Calculated properties

Formula  Symmetry  Case  Functional  Remark  Result
NbNiSn  F-43m  (110) surface, 10.5 Å film  DFT-LDA  -  E_surf 1.80 J m⁻²
ordered Na0.5Li0.5RuO3  C2  -  RPA@r²SCAN  doubtful: the cell and its end members may not have kept one structure  E_mix (ref. LiRuO3 and NaRuO3, both C2/m) 22.43 meV per atom
L10 IrTa  -  (1 1 0) facet, thickness t = 4.0 Å  DFT-LDA  -  density of electronic states g(E) within roughly 0.2 eV on either side of the Fermi level 1.029 states/eV per atom
Al4Ru5Ta  P-1  neutral Ru monovacancy (next to 6 Al, 6 Ru and 2 Ta), 30-atom simulation cell  r2SCAN meta-GGA  -  mean outward displacement of first-shell atoms from the defect site -0.011 angstrom; max. displacement of host atoms 0.040 angstrom
GaBNP  -  substitutional Zn impurity at the Ga site in a sheet, 1 out of 8  HSE06 hybrid DFT  doubtful  electron work function 5.56 eV
AuZr3Hf3Sb2  P-62m  -  r2SCAN meta-GGA  -  mean atomic volume 21.9 Å^3/atom
iron dinitride (FeN2)  Pnnm  substitutional Ni impurity at the Fe site, 1 out of 8  HSE06 hybrid DFT  -  ΔE_sub -0.57 eV
Hf3Co2Ni2Si5  Pmm2  neutral Hf vacancy (site 2 of 2), 24-atom cell  DFT (PBEsol)  -  density of electronic states g(E) within roughly 0.4 eV on either side of the Fermi level 0.580 states/eV per atom; electron spin polarization in an energy window around E_F -0.63 %; net magnetic moment of the simulation cell (spin only) 1.47 μB; maximum site-projected spin moment 0.681 μB
PtSSe  R-3m  V substituting for Pt, 1 in 8  rVV10  doubtful: the moment doesn't fit the electron count, so bands are partly filled on this k-mesh  density of electronic states g(E) within roughly 0.4 eV on either side of the Fermi level 0.255 states/eV per atom; electron spin polarization in an energy window around E_F 39.10 %; net magnetic moment of the simulation cell (spin only) 1.221 μB; maximum site-projected spin moment 1.291 μB
ordered Sr0.75Ca0.25Al2  P3m1  -  TASK  -  density of electronic states g(E) within roughly 0.4 eV on either side of the Fermi level 0.403 states/eV per atom
TiTaGe  I4/mmm  (001) surface, 7.1 Å film  DFT-LDA  -  density of electronic states g(E) within roughly 0.2 eV on either side of the Fermi level 0.801 states/eV per atom
MgRh2NiC  P4/mmm  neutral Mg vacancy, 30-atom cell  DFT (PBEsol)  -  density of electronic states g(E) within roughly 0.4 eV on either side of the Fermi level 0.608 states/eV per atom
CuGe  P6_3/mmc  (10-10) facet, thickness t = 13.1 Å  HSE06 hybrid DFT  -  theoretical E_g 0.00 eV
TiMoSiC3  P3m1  neutral C-on-Si antisite (site 1 of 2), 48-atom cell, from the pure elements  PET-OMat-S (machine-learned potential)  -  formation energy 4.42 eV
Cr4ZnCuS8  F222  neutral S self-interstitial, 28-atom simulation cell  r2SCAN meta-GGA  -  density of electronic states g(E) within roughly 0.4 eV on either side of the Fermi level 0.267 states/eV per atom; electron spin polarization in an energy window around E_F 67.18 %; net magnetic moment of the simulation cell (spin only) 22 μB; maximum site-projected spin moment 2.853 μB
SnZnCa  F-43m  -  vdW-DF2  -  density of electronic states g(E) within roughly 0.4 eV on either side of the Fermi level 0.132 states/eV per atom
PtSnHfS6  P312  -  EV93  doubtful  effective mass of electrons 1.21 m₀
Sn3Ge4C  P3m1  neutral Sn vacancy (site 1 of 3), 32-atom cell, from the pure elements  SevenNet-0 (machine-learned potential)  doubtful: it relaxed to a cell whose proportions differ from the given one's by over 8%  formation energy -0.47 eV
Y3Rh3In2  P63/mcm  Sn substituting for In, 1 in 8  r2SCAN meta-GGA  -  density of electronic states g(E) within roughly 0.4 eV on either side of the Fermi level 0.609 states/eV per atom
Pt3VS2Se6  Pm  two-dimensional (2D) nanosheet, 1-layer-thick film  DFT-LDA  -  ionization potential 5.26 eV
CdSiSb2  I-42d  -  mBEEF  -  mean atomic volume 30.0 Å^3/atom
SnPb2Mg2S5  R3m  (11-20) facet, thickness t = 3.9 Å  r2SCAN meta-GGA  -  electron affinity (EA) 2.64 eV
Zr4PtSi  P4/mcc  Ta substituting for Zr, 12.5% Ta  rMS-RPBEl  -  density of electronic states g(E) within roughly 0.4 eV on either side of the Fermi level 0.891 states/eV per atom
Ir4Rh5  I4/mmm  (110) surface, 11.4 Å film  r2SCAN meta-GGA  -  mean nearest-neighbour distance 2.641 angstrom; film thickness measured between the outermost atomic centers 9.450 angstrom; minimum distance between any two atoms 2.613 angstrom